Simulation summary

| formula | symmetry | case | theory | remark | result |
|---|---|---|---|---|---|
| *SiH3Cl → *SiH2Cl + *H over Mo(110) | - | - | optB88-vdW//rev-vdW-DF2 | not checked against measurements | ΔE_rxn (species adsorbed separately) -0.39 eV |
| Si–N bond cleavage in Si(NHSiH3)2F-NHSiH3 (a silicon nitride cluster model) by HF2⁻ with NH4⁺ in aqueous solution | - | 3 further explicit waters, etchant at 1 mol/L, its parts already together, associative path | PBE0-D3(BJ)/SMD//B3LYP-D4 | this method missed its lab check | relative Gibbs energy of the post-reaction complex (25 °C, separated reactants as zero) -29.8 kJ/mol |
| polar orthorhombic (Pca21) HfO2 with La on 3.12% of the cation sites and Nb on 3.12% of the cation sites | - | stress-free, one quasi-random Hf30LaNbO64 cell, uniform polarization reversal with the polar and spacer layers swapping roles | r2SCAN meta-GGA | not checked against measurements | relative energy of the reversed state (initial state = 0, dopants not redistributed) 0.9 meV per formula unit; half of the polarisation reversal 2P_s along the c-axis 51.1 μC/cm2 |
| adlayer of MoCp on Si-terminated Mo3Si(110) | - | 1.35 nm² cell | optB88-vdW//rev-vdW-DF2 | not checked against measurements; a forced packing, past saturation | E_form per adsorbate (mean, 5.2 nm⁻², reference states Mo(s), CH4(g), H2(g)) 5.64 eV |
| the gas-phase dissociation HfO(OH) → HfO + OH | - | - | B2GP-PLYP-D3(BJ)//ωB97X-D3(BJ) | not checked against measurements | dissociation energy at 0 K 4.69 eV |
| SiSiSi_ads on rhodium (211) | - | - | rev-vdW-DF2 | this method missed its lab check; an adsorbate's atoms are at most weakly bonded to each other | reaction energy of formation from gaseous SiH4 and gaseous H2 -6.87 eV |
| Rh(acac) adsorbed on Si-terminated MnP-type RhSi(011) (axes b < a < c) | - | acac: acetylacetonate | RPBE//rev-vdW-DF2 | the same calculation in rev-vdW-DF2 missed its lab check | formation energy taking Rh(s), CH4(g), H2O(g) and H2(g) as the reference states 5.59 eV |
| aqueous cleavage of the Hf-O bond of Hf(OH)3-OTi(OH)3 (a cluster model of doped or mixed HfO2) by H3PO4 | - | 3 further explicit waters, etchant at 1 mol/L, a path on which the metal first binds the new group | r2SCAN-D4/SMD//B3LYP-D4 | this method missed its lab check; the metal has fewer neighbors than in many solids, so may react far more easily than its film; the metal may hold too few waters; ωB97M-V's barriers on metals are below measured ones; forms with a further bridge, which can be much lower, were left out | Δ‡G at 25 °C (greatest increase from the reactants or any preceding local minimum) 76.2 kJ/mol; log10 of the reaction rate per bond in 1/s from the Eyring equation at 25 °C with 1 M etchant -0.6 |
| gas-phase reaction MoBr3 → MoBr2 + Br | - | - | PBE0-D3(BJ) | - | enthalpy of bond dissociation at 298 K 321.4 kJ/mol; reaction entropy ΔS_r (298 K, 1 bar) 137 J/(mol K) |
| F_O in a-InGaZnO4 | - | mean over sites, Fermi level at the conduction band minimum, against ½F2 and ½O2 | r2SCAN meta-GGA | a learned potential made the glass; not checked against measurements; some sites trap no further electrons; some of its traps are shallow in r2SCAN, and may ionise in a larger cell | charged-state formation energy (q = -1) 0.87 eV |
| ZrHfO4 | Pc, no. 7 | hydrogen at an interstitial site paired with carbon incorporated on the oxygen sublattice, an ordered alloy, in its lowest form at each charge | DD-r2SCAN | its two charges lie on unlike sites or axes; not checked against measurements | charge-state transition level (1−/3−) referenced to the VBM 5.24 eV; pressure derivative of the (-1/-3) level position above the valence-band maximum 14 meV/GPa; d[E_C − ε(-1/-3)]/dP 0 meV/GPa |
| indium- and gadolinium-codoped wurtzite AlN, with 12.5% and 12.5% of cation sites occupied, respectively | - | stress-free, one quasi-random Al36In6Gd6N48 cell | HSE06 hybrid DFT | the same calculation in r2SCAN+rVV10 missed its lab check | kt² 7.8 % |